Simulation summary

According to HSE06 hybrid DFT, trigonal KP2N3F2 [P321] has a theoretical band gap of 6.23 eV.

According to isotropic Eliashberg theory in r²SCAN, rhombohedral Zn3CuNb2 [R-3m] has an isotropic Eliashberg T_c of 0.1 K.

According to r2SCAN meta-GGA, monoclinic MgPbAgF5 [C2/c] has an ε(0) of 26.7.

At the r²SCAN+U level, rhombohedral CoLi2IO6 [R-3] (spin-unpolarized) shows a theoretical band gap of 1.70 eV.

According to r²SCAN+rVV10, cubic NiYb [Pm-3m] has a calculated density of 10.75 g/cc, a decomposition energy ΔE_d (compound minus competing phases) of 86 meV atom⁻¹, a crystal binding energy relative to isolated atoms of 3.76 eV per atom and a DOS at the Fermi level of 2.57 per eV per atom.

According to DFT (PBE), tetragonal In2LaCa [I4/mmm] has a magnetic moment of 0.00 μ_B/atom.

According to r2SCAN meta-GGA, orthorhombic Ir2Dy7Te2 [Imm2] has a volume per atom of 26.6 A^3/atom.

At the r²SCAN+rVV10, from the optical spectrum level, trigonal In2Te [P-3m1] shows a plasma frequency of the conduction electrons of 3.40 eV.